DFT results

α-cristobalite SiO2(101) with a single-silanol density of 4.9 nm⁻², reaction La-O-H* + GaMe3 → La-O-GaMe2* + CH4 (next cycle's ligand exchange; following O-H* + LaCp3 → O-La(C5H5)2* + CpH and then O-La(C5H5)2* + H2O → O-La(C5H5)(OH)* + CpH and then O-La(C5H5)(OH)* + H2O → O-La(OH)2* + CpH; the grafted La is bonded to two O and two OH of the surface), slab area 1.63 nm² per cell by r²SCAN+rVV10 (remark: this method missed its lab check on barriers; the starting surface has a lower form) → activation barrier (from the adsorbed state) 1.39 eV, transition-state energy (relative to the separated reactants) -0.02 eV, reverse barrier (from the adsorbed products) 1.28 eV
hexagonal TaSi2 (space group P6_222), C40, [-12-10](0001) shear, all other σij = 0 by RPBE (remark: the same calculation in r2SCAN missed its lab check) → ideal shear strength (first peak of the true stress) 19.4 GPa
fluorinated (10-10) facet of wurtzite-phase ZnO carrying 11.9 F per square nanometre, ligand transfer F* + Zn(C2H5)2 → C2H5* + ZnF(C2H5), which hands C2H5 to a top Zn atom (originally bonded to 4 F and 1 O), 1.34 nm^2 surface supercell by HSE06-D3(BJ)//r²SCAN+rVV10 (remark: r2SCAN+rVV10 missed its lab check on barriers; a more strongly bound state lies off this path; its electronic state is in doubt; other bonds change too; the saddle may be that of another motion; the surface is metastable, as it has a lower form) → overall barrier (largest rise from any state to a later one, desorption included) 0.90 eV
gaseous SbCl3(NHMe2), name: trichloro(dimethylamine)antimony by ωB97M-V without VV10//ωB97X-D3(BJ) (remark: not checked against measurements) → mean static electronic polarizability 18.5 Å³